DFT results

triclinic Sb4SSe3Te2 (P1)
functional: rev-vdW-DF2
lattice constant a: 4.119 Å
lattice constant b: 7.133 Å
lattice constant c: 9.940 Å

rhombohedral MgZnSnGeO6 (R3), Cd atom occupying a Mg lattice site (CdMg), 1 in 4
functional: GGA-PBEsol
lattice constant a: 5.173 Å
lattice constant c: 14.01 Å
mean distance from the doped site to its 6 nearest neighbours: 2.261 Å
change in volume per atom: 2.392 %